Calculations on V_S (q = 0) (next to 1 Au and 3 Cr) in gold chromium gallium sulfide AuCr₄GaS₈ [F4̄3m] (supercell size: 28 atoms, reference: pure elements) with PBEsol (remark: not the ground state) yield a formation energy E_f of 2.95 eV.
With PET-OMAD-S (machine-learned potential), we obtain for a neutral Sn-on-Ag antisite in AgSn5 [Fmmm] (24-atom cell, Sn-rich) (remark: doubtful: it relaxed to a cell whose proportions differ from the given one's by over 8%) a formation energy E_f of 0.55 eV.
Calculations on Cd_Al (q = 0) (site 1 of 2) in cadmium aluminum tin oxide CdAl₂SnO₆ [R3] (supercell size: 40 atoms, reference: pure elements) with PET-OMat-S (machine-learned potential) yield a formation energy E_f of 6.71 eV.
Calculations on V_Cu (q = 0) in Pt-Pd-Cu compound Pt₈PdCu₂ [P1̄] (supercell size: 33 atoms, reference: pure elements) with r2SCAN yield a formation energy E_f of 1.28 eV.